compound; symmetry; functional; 193 nm extinction ratio as a wire-grid polarizer [dB]; pass-axis transmittance of the wire grid at 193 nm [%]
Ba2UAs3; C2/m; Meep, on r2SCAN with the gap of HSE06; 26.7; 28